First-principles data

Calculations on a neutral Se vacancy (site 2 of 4) in TaNb3Se8 [P2/m] (24-atom cell) with r2SCAN meta-GGA yield an electronic DOS in a window of about ±0.4 eV centered on the Fermi energy of 0.566 states/eV per atom.
With r2SCAN+D3(BJ), we obtain for neutral interstitial H in HfZrS2Te2 [Pm] (calculated in a cell of 24 atoms) an electronic DOS in a window of about ±0.4 eV centered on the Fermi energy of 0.246 states/eV per atom.
With DFT (PBE), we obtain for a neutral S-on-Se antisite in ordered HfS1.5Se0.5 [P3m1] (calculated in a cell of 24 atoms) (remark: doubtful) an electronic DOS in a window of about ±0.4 eV centered on the Fermi energy of 0.169 states/eV per atom.
With DFT (PBEsol), we obtain for TaMo3S8 [P-6m2] an electronic DOS in a window of about ±0.4 eV centered on the Fermi energy of 0.172 states/eV per atom.
With DFT (PBEsol), we obtain for B substituting for C in Hf3CN2 [P-3m1] (1 in 4) an electronic DOS in a window of about ±0.4 eV centered on the Fermi energy of 0.257 states/eV per atom.
With DFT (PBEsol), we obtain for substitutional Zn in alpha-Fe (6.25% Zn substitution) an electronic DOS in a window of about ±0.4 eV centered on the Fermi energy of 0.976 states/eV per atom, a DOS spin polarization near EF of 17.85 %, a total magnetic moment per cell of 31.8 μB and a max. atomic spin moment ms of 2.154 μB.
With DFT (PBE), we obtain for a Nb-for-W substitution in TaW2 [Fmmm] (-1.2% biaxial strain in the (001) plane (cubic {110}), 12.5% Nb substitution) (remark: doubtful: differences from other cells or methods may come from unequal k-meshes, smearings or other settings) an electronic DOS in a window of about ±0.4 eV centered on the Fermi energy of 0.605 states/eV per atom.
Calculations on a neutral native In interstitial in EuIn2As2 [P63/mmc] (calculated in a cell of 30 atoms) with r2SCAN meta-GGA (remark: doubtful) yield an electronic DOS in a window of about ±0.4 eV centered on the Fermi energy of 0.378 states/eV per atom and a DOS spin polarization near EF of 81.14 %.
Calculations on a neutral Mo-on-W antisite in ordered W0.5Mo0.5N [P63/mmc] ((0001) biaxial strain ε = +0.75% (indexed on the ordered crystal's axes), 32 atoms per cell) with DFT (PBE) yield an electronic DOS in a window of about ±0.4 eV centered on the Fermi energy of 0.428 states/eV per atom.
With r2SCAN meta-GGA, we obtain for a neutral Te-on-Sc antisite (12-fold site) in Sc6GaTe2 [P-62m] (calculated in a cell of 27 atoms) an electronic DOS in a window of about ±0.4 eV centered on the Fermi energy of 0.851 states/eV per atom.
With optB88-vdW, we obtain for YSc6N7 [R-3m] an electronic DOS in a window of about ±0.4 eV centered on the Fermi energy of 0.036 states/eV per atom.
Calculations on Zr3CN [R3c] with DFT (PBE) yield an electronic DOS in a window of about ±0.4 eV centered on the Fermi energy of 0.606 states/eV per atom.
Calculations on a Pb-for-Al substitution in PtCuAl4 [I422] (substituted fraction x = 1/16) with DFT (PBE) yield an electronic DOS in a window of about ±0.4 eV centered on the Fermi energy of 0.370 states/eV per atom.
With optB88-vdW, we obtain for a Sb-for-Te substitution (next to 3 Ta) in TaWTe4 [P-6m2] (6.25% Sb substitution) (remark: doubtful: the average over energy may be far from the value at the Fermi level itself, and can even change the other way) an electronic DOS in a window of about ±0.4 eV centered on the Fermi energy of 0.471 states/eV per atom.
With PW91, we obtain for CrMoN2 [Pmm2] (remark: doubtful) an electronic DOS in a window of about ±0.4 eV centered on the Fermi energy of 0.672 states/eV per atom.
Calculations on a Hf-for-Mo substitution in MoCrC2 [P63/mmc] (substituted fraction x = 1/8) with r2SCAN meta-GGA yield an electronic DOS in a window of about ±0.4 eV centered on the Fermi energy of 0.383 states/eV per atom.